Computed values

formula  system  theory  remark  result
surface reaction MoOI4_ads → MoI4_ads + O_ads on tetragonal MoSi2(110) terminated by both Mo and Si atoms  -  harmonic transition-state theory on r2SCAN+rVV10//rev-vdW-DF2  the same calculation in rev-vdW-DF2 missed its lab check on barriers  log10 of the forward rate constant in s⁻¹ (200 °C) 6.0; log10 of the forward rate constant in s⁻¹ (300 °C) 7.1; log10 of the forward rate constant in s⁻¹ (400 °C) 7.9; log10 of the backward rate constant in s⁻¹ (300 °C, per site at unit coverages) -0.3; log10 of the reaction probability per collision from the gas (300 °C) 0.0
the reaction W((CH3)3CN)(N(CH3)2)* → W((CH3)3CN)* + N(CH3)2* on W(110)  -  harmonic transition-state theory on RPBE//rev-vdW-DF2  -  log10 of the forward rate constant in s⁻¹ (200 °C) -0.3; log10 of the forward rate constant in s⁻¹ (300 °C) 2.1; log10 of the forward rate constant in s⁻¹ (400 °C) 3.7
CH3CCHCCH* → CH2CCHCCH* + H* on Co/Si-terminated CoSi(100)  -  harmonic transition-state theory on optB88-vdW//rev-vdW-DF2  the same calculation in rev-vdW-DF2 missed its lab check on barriers  log10 of the forward rate constant in s⁻¹ (200 °C) 4.1; log10 of the forward rate constant in s⁻¹ (300 °C) 5.7; log10 of the forward rate constant in s⁻¹ (400 °C) 6.8; log10 of the backward rate constant in s⁻¹ (300 °C, per site at unit coverages) 9.7
CH3C(O)CHC(CH2)O(ads) → CH2C(O)CHC(CH2)O(ads) + H(ads) on the Mo(321) surface  -  harmonic transition-state theory on RPBE//rev-vdW-DF2  -  log10 of the forward rate constant in s⁻¹ (200 °C) 5.7; log10 of the forward rate constant in s⁻¹ (300 °C) 6.9; log10 of the forward rate constant in s⁻¹ (400 °C) 7.8; log10 of the backward rate constant in s⁻¹ (300 °C, per site at unit coverages) 4.4
dissociation of adsorbed cyclo[CH(O)CHCHCHCHCH] into cyclo[CCHCH(O)CHCHCH]* and H* on Ir(111)  -  harmonic transition-state theory on r2SCAN+rVV10//rev-vdW-DF2  the same calculation in rev-vdW-DF2 missed its lab check on barriers  log10 of the forward rate constant in s⁻¹ (200 °C) 4.3; log10 of the forward rate constant in s⁻¹ (300 °C) 5.9; log10 of the forward rate constant in s⁻¹ (400 °C) 7.1; log10 of the backward rate constant in s⁻¹ (300 °C, per site at unit coverages) 8.7
Hf(NH)Br2(ad) → Hf(HBr)NBr(ad) on HfN(100) (Hf/N-terminated)  -  harmonic transition-state theory on optB88-vdW//rev-vdW-DF2  the same calculation in rev-vdW-DF2 missed its lab check on barriers; the program warned about an electronic state; probably too high; only an estimate, as no saddle converged  log10 of the forward rate constant in s⁻¹ (200 °C) -19.0; log10 of the forward rate constant in s⁻¹ (300 °C) -13.2; log10 of the forward rate constant in s⁻¹ (400 °C) -9.1; log10 of the backward rate constant in s⁻¹ (300 °C) 11.0
dissociation of adsorbed SiH3CH2CHCH2 into adsorbed CH2CHCH2 and SiH3 on the Si-terminated CoSi2(111) surface  -  harmonic transition-state theory on optB88-vdW//rev-vdW-DF2  the same calculation in rev-vdW-DF2 missed its lab check on barriers  log10 of the forward rate constant in s⁻¹ (200 °C) 0.0; log10 of the forward rate constant in s⁻¹ (300 °C) 2.2; log10 of the forward rate constant in s⁻¹ (400 °C) 3.7; log10 of the backward rate constant in s⁻¹ (300 °C, per site at unit coverages) -3.6; log10 of the reaction probability per collision from the gas (300 °C) -11.0
the reaction SiF3N(CH3)2* → SiF2N(CH3)2* + F* on Si-terminated NiSi2(111)  -  harmonic transition-state theory on r2SCAN+rVV10//rev-vdW-DF2  the same calculation in rev-vdW-DF2 missed its lab check on barriers; DFT didn't follow the whole path  log10 of the forward rate constant in s⁻¹ (200 °C) 5.4; log10 of the forward rate constant in s⁻¹ (300 °C) 6.3; log10 of the forward rate constant in s⁻¹ (400 °C) 7.0; log10 of the backward rate constant in s⁻¹ (300 °C, per site at unit coverages) 2.9; log10 of the reaction probability per collision from the gas (300 °C) -6.2
reaction Ni(acac)* → Ni* + acac* on Ni/Si-terminated NiSi(111)  acac: acetylacetonate  harmonic transition-state theory on optB88-vdW//rev-vdW-DF2  the same calculation in rev-vdW-DF2 missed its lab check on barriers; the barrier may be far too high, as the path may not begin at the reactant's lowest pose  log10 of the forward rate constant in s⁻¹ (200 °C) 5.8; log10 of the forward rate constant in s⁻¹ (300 °C) 7.2; log10 of the forward rate constant in s⁻¹ (400 °C) 8.2; log10 of the backward rate constant in s⁻¹ (300 °C, per site at unit coverages) 4.6
dissociation of adsorbed cyclo[C(CH2CH3)(O)CHCHCHCH] into cyclo[C(CH2CH3)(O)CHCCHCH]* and H* on Rh(211)  -  harmonic transition-state theory on RPBE//rev-vdW-DF2  -  log10 of the forward rate constant in s⁻¹ (200 °C) 2.0; log10 of the forward rate constant in s⁻¹ (300 °C) 4.0; log10 of the forward rate constant in s⁻¹ (400 °C) 5.4; log10 of the backward rate constant in s⁻¹ (300 °C, per site at unit coverages) 8.3
reaction Ru(CH3C(O)CHC(CH2)O)(acac)(CO)2* → Ru(acac)(CO)2* + CH3C(O)CHC(CH2)O* on Ru(10-15)  acac: acetylacetonate  harmonic transition-state theory on RPBE//rev-vdW-DF2  the barrier may be far too high, as the path may not begin at the reactant's lowest pose  log10 of the forward rate constant in s⁻¹ (200 °C) 9.2; log10 of the forward rate constant in s⁻¹ (300 °C) 9.8; log10 of the forward rate constant in s⁻¹ (400 °C) 10.3; log10 of the backward rate constant in s⁻¹ (300 °C, per site at unit coverages) -4.9
AlFI2(a) → AlFI(a) + I(a) on the Al-terminated (110) face of Al3Ti  -  harmonic transition-state theory on rev-vdW-DF2  this method missed its lab check on barriers  log10 of the forward rate constant in s⁻¹ (200 °C) 10.5; log10 of the forward rate constant in s⁻¹ (300 °C) 10.8; log10 of the forward rate constant in s⁻¹ (400 °C) 11.1; log10 of the backward rate constant in s⁻¹ (300 °C, per site at unit coverages) 12.1; log10 of the reaction probability per collision from the gas (300 °C) 0.0
TaCl4(a) → TaCl3(a) + Cl(a) on the Al-terminated (110) face of Al3Ta  -  harmonic transition-state theory on optB88-vdW//rev-vdW-DF2  the same calculation in rev-vdW-DF2 missed its lab check on barriers; the program warned about an electronic state  log10 of the forward rate constant in s⁻¹ (200 °C) 7.6; log10 of the forward rate constant in s⁻¹ (300 °C) 8.6; log10 of the forward rate constant in s⁻¹ (400 °C) 9.3
splitting of surface-bound SiCl2N(CH3)2 into surface-bound SiClN(CH3)2 and one chlorine adatom on the silicon/titanium-terminated (131) face of C54 TiSi2 (a-axis shortest, c-axis longest)  -  harmonic transition-state theory on r2SCAN+rVV10//rev-vdW-DF2  the same calculation in rev-vdW-DF2 missed its lab check on barriers; a reactant or product has no intact minimum  log10 of the forward rate constant in s⁻¹ (200 °C) 12.2; log10 of the forward rate constant in s⁻¹ (300 °C) 12.3; log10 of the forward rate constant in s⁻¹ (400 °C) 12.3
Ti(NH2)Br2* → Ti(NH2)Br* + Br* on N/Ti-terminated TiN(100)  -  harmonic transition-state theory on rev-vdW-DF2  this method missed its lab check on barriers  log10 of the forward rate constant in s⁻¹ (200 °C) 5.0; log10 of the forward rate constant in s⁻¹ (300 °C) 6.3; log10 of the forward rate constant in s⁻¹ (400 °C) 7.2; log10 of the backward rate constant in s⁻¹ (300 °C, per site at unit coverages) 11.5
SiF2N(CH3)2* ⟶ SiFN(CH3)2* + F* at the Si-terminated (011) facet of RhSi (MnP structure type, lattice constants b < a < c)  -  harmonic transition-state theory on RPBE//rev-vdW-DF2  -  log10 of the forward rate constant in s⁻¹ (200 °C) 5.7; log10 of the forward rate constant in s⁻¹ (300 °C) 6.9; log10 of the forward rate constant in s⁻¹ (400 °C) 7.8; log10 of the backward rate constant in s⁻¹ (300 °C, per site at unit coverages) 5.3